Simulation summary

Compound	Symmetry	System	Functional	Remark	Substitution energy [eV]
B4PAs2Sb	R3m, #160	point defect Ge_B (next to 4 As), 1 in 16	r²SCAN+rVV10	doubtful: it includes the strain energy of another functional's geometry	2.24
Sn3Ge4Si5	Pm, #6	point defect C_Ge (next to 2 Ge and 2 Si), 1 in 8	PET-OMat-S (machine-learned potential)	-	2.73
Ca4Ag2InGa	R-3m, #166	point defect Zn_Ga, 1 in 4	r²SCAN+SOC	doubtful: it includes the strain energy of another functional's geometry	0.53
Mg8PdAu2	Immm, #71	point defect Li_Mg (next to 2 Au, 8 Mg and 2 Pd), 1 in 32	PET-MAD-S 1.6 (machine-learned potential)	doubtful: it relaxed to a cell whose proportions differ from the given one's by over 8%	-0.26
HfRh4Zn2Al	P4/mmm, #123	point defect Ag_Rh, 1 in 16	SevenNet-l3i5 (machine-learned potential)	-	1.43
Ba3WO6	C2/m, #12	point defect As_O (3-fold site), 1 in 24	GGA-PBEsol	-	5.26
Ga6P5Sb	Cm, #8	point defect Cd_Ga (site 1 of 4), 1 in 18	r²SCAN	-	1.17
W2V2S7Se	P3m1, #156	point defect As_S (site 6 of 7), 1 in 21	MACE-MPA-0 (machine-learned potential)	doubtful: it includes the strain energy of another functional's geometry	1.36
In2Al4N5As	P3m1, #156	point defect Ga_In (site 1 of 2), 1 in 6	GGA-PBEsol	-	-1.39
BiTeO4	P1, #1	point defect Pb_Bi (site 3 of 3), 1 in 8	GGA-PBEsol	doubtful	1.42
YSc6N7	Immm, #71	point defect As_N (site 4 of 4), 1 in 14	HSE	-	3.97
MnGa4	R-3m, #166	point defect W_Mn, 1 in 6	r²SCAN	-	0.63